First-principles data

1. Ta2O5 (tantalum oxide) in Cmmm, neutral Ta-site vacancy, 28 atoms/cell: r2SCAN calculated widest gap near the Fermi level 1.708 eV, calculated gap between filled and empty levels 0.000 eV [measured: undoped Ta2O5 (phase not stated): band gap 3.9 eV]
2. Mg4PdAg2Sn intermetallic in R-3m, neutral Ag-site vacancy, 32 atoms/cell: SG4 density of states within about 0.4 eV of the Fermi level 0.301 states/eV per atom
3. LaZn3N3 (lanthanum zinc nitride) in P63/mmc, neutral La-site vacancy, 42 atoms/cell: TASK (remark: doubtful: the moment doesn't fit the electron count, so bands are partly filled on this k-mesh) net spin moment of the cell 2.5 μB, largest spin moment on one atom 0.220 μB
4. Ta3Nb3AsP5 in P1, Hf at the Ta position (next to 4 As and 2 P), site fraction 1/12: PBEsol lattice constant a 3.339 Å, lattice constant b 3.338 Å, lattice constant c 17.21 Å, mean distance from the doped site to its 6 nearest neighbours 2.585 Å, change in volume per atom 0.527 %
5. MgHfZrAg, (110) film, about 9 Å thick, with Au for the outermost Ag: LDA density of states within about 0.2 eV of the Fermi level 0.902 states/eV per atom
6. Pd6CuGa5 intermetallic in P2/m, (0 0 1) slab, 6.1 Å thin film: r2SCAN mean distance to the nearest neighbour 2.596 Å, distance between the film's outermost nuclei 4.548 Å, shortest distance between two atoms 2.570 Å
7. cubic perovskite BaZrO3, Rh at the Zr position, site fraction 1/7: LDA net spin moment of the cell 1 μB, largest spin moment on one atom 0.561 μB
8. ZrGeSeTe3 in Cmc21, nanosheet, 1L nanosheet: rVV10 ionization potential 5.0 eV
9. Mo3Al4 intermetallic in I4/mmm: PBEsol density of states within about 0.4 eV of the Fermi level 0.684 states/eV per atom
10. SrTa2O6 (strontium tantalum oxide) in C2/m, (0 1 0) slab, 3.9 Å thin film: PBEsol ionization potential 7.1 eV
11. YLuSi2 (yttrium lutetium silicide) in Pm: PBEsol volume 20 Å³ per atom
12. Sb4Se3Te3 in Cm, nanosheet, 1L nanosheet: rev-vdW-DF2 (remark: doubtful) electron affinity 4.8 eV
13. Ti2NbWCo2 intermetallic in I4/mmm: optB88-vdW (remark: doubtful: it includes the strain energy of another functional's geometry) energy of mixing from Ti3WCo2 and Nb3WCo2 in the P4/mmm structure -18.37 meV/atom
14. Hf4VC5 (hafnium vanadium carbide) in R-3m, neutral C-site vacancy (site 1 of 3), relative to the pure elements, supercell of 30 atoms: r2SCAN+SOC (remark: doubtful: it includes the strain energy of another functional's geometry) formation energy 1.2 eV
15. NbNi2 intermetallic in I4/mmm: PBEsol density of states within about 0.4 eV of the Fermi level 0.617 states/eV per atom
16. Cs2TeI4 in I4/mmm, (1 0 1) slab, 12.9 Å thin film: PBEsol electron affinity 3.4 eV
17. wolframite-type GaTaO4 in P2/c, Al at the Ta position, site fraction 1/4: r2SCAN+rVV10 net spin moment of the cell 2 μB, largest spin moment on one atom 0.697 μB
18. M-type LuTaO4 in C2/c, Bi at the Lu position, site fraction 1/4: HSE06 calculated widest gap near the Fermi level 4.824 eV, calculated gap between filled and empty levels 4.824 eV
19. Mg2LaSi2 (magnesium lanthanum silicide) in P4/mmm: BEEF-vdW density of states within about 0.4 eV of the Fermi level 0.361 states/eV per atom
20. CrTe2I in C2/m: r2SCAN+D3(BJ) hole mass (harmonic mean over directions) 0.324 m_e, largest spin moment on one atom 3.290 μB
21. Ti5Nb3C4 (titanium niobium carbide) in Cm, neutral Ti-site vacancy (site 3 of 4), 24 atoms/cell: SOGGA density of states within about 0.4 eV of the Fermi level 0.579 states/eV per atom
22. MnVFe16Pd6 intermetallic in Fmmm: r2SCAN (remark: doubtful: it includes the strain energy of another functional's geometry) formation energy 0.0 eV per atom
23. Cu4AlGa2BS8 in C2: HSE06 density 4.051 g/cm³, mean distance to the nearest neighbour 2.170 Å, lattice constant a 7.451 Å, lattice constant b 10.14 Å, lattice constant c 7.466 Å, β of the conventional cell 90.14 °
24. Y4Ir2Pd intermetallic in R-3m: PBEsol density of states within about 0.2 eV of the Fermi level 0.497 states/eV per atom, shear modulus (Hill average) 40.32 GPa, Young's modulus (Hill average) 107.2 GPa, elastic constant C11 155.9 GPa, elastic constant C12 77.76 GPa, elastic constant C13 82.48 GPa